formula, space group, theory, result
Mg₅CuAu₆, Immm, r²SCAN, imaginary dielectric function ε_2 (interband only) at 3 eV 4.2; imaginary dielectric function ε_2 (interband only) at 5 eV 2.7
SrCu₂Zn₉, I4₁/amd, r²SCAN, imaginary dielectric function ε_2 (interband only) at 0.5 eV 114; imaginary dielectric function ε_2 (interband only) at 0.75 eV 58; imaginary dielectric function ε_2 (interband only) at 1 eV 41; imaginary dielectric function ε_2 (interband only) at 1.25 eV 36; imaginary dielectric function ε_2 (interband only) at 1.5 eV 37; imaginary dielectric function ε_2 (interband only) at 2 eV 28
Ba₂AuZn₇, P4̄m2, r²SCAN, imaginary dielectric function ε_2 (interband only) at 0.5 eV 83; imaginary dielectric function ε_2 (interband only) at 0.75 eV 53; imaginary dielectric function ε_2 (interband only) at 1 eV 35; imaginary dielectric function ε_2 (interband only) at 1.25 eV 28; imaginary dielectric function ε_2 (interband only) at 1.5 eV 25; imaginary dielectric function ε_2 (interband only) at 2 eV 16
La₆AsP₂Se₃, C2/m, r2SCAN+rVV10, imaginary dielectric function ε_2 (interband only) at 3 eV 5.0; imaginary dielectric function ε_2 (interband only) at 5 eV 7.9
Rh₂Ir, P3̄m1, r²SCAN, imaginary dielectric function ε_2 (interband only) at 3 eV 16; imaginary dielectric function ε_2 (interband only) at 5 eV 4.0
VWRuPt, Pmmm, r²SCAN, imaginary dielectric function ε_2 (interband only) at 0.5 eV 56; imaginary dielectric function ε_2 (interband only) at 0.75 eV 32; imaginary dielectric function ε_2 (interband only) at 1 eV 24; imaginary dielectric function ε_2 (interband only) at 1.25 eV 26; imaginary dielectric function ε_2 (interband only) at 1.5 eV 32; imaginary dielectric function ε_2 (interband only) at 2 eV 36
Ni₅Si₃, C2/c, r²SCAN, imaginary dielectric function ε_2 (interband only) at 0.5 eV 76; imaginary dielectric function ε_2 (interband only) at 0.75 eV 52; imaginary dielectric function ε_2 (interband only) at 1 eV 38; imaginary dielectric function ε_2 (interband only) at 1.25 eV 25; imaginary dielectric function ε_2 (interband only) at 1.5 eV 21; imaginary dielectric function ε_2 (interband only) at 2 eV 14
MoMnRhGe, F4̄3m, r²SCAN, imaginary dielectric function ε_2 (interband only) at 3 eV 30; imaginary dielectric function ε_2 (interband only) at 5 eV 11
Ta5Cu4Si4, I4/m, r²SCAN, imaginary dielectric function ε_2 (interband only) at 3 eV 15; imaginary dielectric function ε_2 (interband only) at 5 eV 12
La₂Pt₆ZnP, Pmmn, r²SCAN, imaginary dielectric function ε_2 (interband only) at 3 eV 11; imaginary dielectric function ε_2 (interband only) at 5 eV 7.7
Ca₂PdZn₆, P3̄m1, r²SCAN, imaginary dielectric function ε_2 (interband only) at 3 eV 5.8; imaginary dielectric function ε_2 (interband only) at 5 eV 4.1
Mg4Zn, I4/m, r²SCAN, imaginary dielectric function ε_2 (interband only) at 0.5 eV 133; imaginary dielectric function ε_2 (interband only) at 0.75 eV 114; imaginary dielectric function ε_2 (interband only) at 1 eV 64; imaginary dielectric function ε_2 (interband only) at 1.25 eV 40; imaginary dielectric function ε_2 (interband only) at 1.5 eV 21; imaginary dielectric function ε_2 (interband only) at 2 eV 10
BaCa₄Mg₅, P4/mmm, r²SCAN, imaginary dielectric function ε_2 (interband only) at 0.5 eV 60; imaginary dielectric function ε_2 (interband only) at 0.75 eV 18; imaginary dielectric function ε_2 (interband only) at 1 eV 11; imaginary dielectric function ε_2 (interband only) at 1.25 eV 11; imaginary dielectric function ε_2 (interband only) at 1.5 eV 9.7; imaginary dielectric function ε_2 (interband only) at 2 eV 11
Zr₄GaAl, P4/mcc, r²SCAN, imaginary dielectric function ε_2 (interband only) at 0.5 eV 66; imaginary dielectric function ε_2 (interband only) at 0.75 eV 38; imaginary dielectric function ε_2 (interband only) at 1 eV 30; imaginary dielectric function ε_2 (interband only) at 1.25 eV 22; imaginary dielectric function ε_2 (interband only) at 1.5 eV 17; imaginary dielectric function ε_2 (interband only) at 2 eV 17
Ni₇InAs₂, I4/mmm, r²SCAN, imaginary dielectric function ε_2 (interband only) at 0.5 eV 54; imaginary dielectric function ε_2 (interband only) at 0.75 eV 61; imaginary dielectric function ε_2 (interband only) at 1 eV 58; imaginary dielectric function ε_2 (interband only) at 1.25 eV 36; imaginary dielectric function ε_2 (interband only) at 1.5 eV 25; imaginary dielectric function ε_2 (interband only) at 2 eV 17
TiNiPtGa, I4̄m2, r²SCAN, imaginary dielectric function ε_2 (interband only) at 3 eV 20; imaginary dielectric function ε_2 (interband only) at 5 eV 10